Computed values

formula, symmetry, system, experimental value, functional, remark, formation energy from the elements [eV/atom]
MoZr5N6, P-6m2, -, -, optB88-vdW, doubtful: it includes the strain energy of another functional's geometry, -1.66
PbZnS2, R-3m, -, -, SevenNet-l3i5 (machine-learned potential), -, -0.47
Ba2TiPbO6, P4/mmm, -, -, SevenNet-0 (machine-learned potential), -, -2.40
Cs2NaCoF6, Fm-3m, -, -, DFT (PBEsol), -, -2.45
NbW3CN3, P3m1, -, -, DFT (PBEsol), -, -0.50
BaPbF2Cl2, R-3m, -, -, DFT (PBE), -, -2.30
HfSiO4, F222, -, "HfSiO4 (hafnon (zircon structure), I41/amd): formation enthalpy = -3.5422 eV/atom (298 K, drop solution calorimetry)", DFT (PBEsol), -, -2.98
Ba3CdNb2O9, P-3m1, -, -, DFT (PBE), -, -2.68
WMoS2Se2, P3m1, -, -, DFT (LDA), -, -0.87
cubic CaZrO3, Pm-3m, -, "CaZrO3 (perovskite, Pnma): formation enthalpy = -1766.9 kJ/mol (298.15 K)", SevenNet-l3i5+D3(BJ) (machine-learned potential), -, -3.13
Na3Hg, I4/mmm, -, Na3Hg (phase not stated): formation enthalpy = -46.9 kJ/mol, DFT (PBEsol), -, -0.13
CoAl, P6_3/mmc, FM spin arrangement, CoAl (ξ): formation enthalpy = -110 kJ/mol, DFT (r2SCAN), doubtful, -0.20
ordered Ba0.5Ca0.5RuO3, P4/mmm, -, -, DFT (PBE), -, -1.72
Zr3Au4, R-3, -, -, SevenNet-0 (machine-learned potential), -, -0.53
ordered HfSi0.5Ge0.5, Pmmm, -, -, DFT (PBE), -, -0.45
lanarkite (Pb2SO5), -, -, formation enthalpy = -1182 kJ/mol (298 K), SCAN, -, -1.60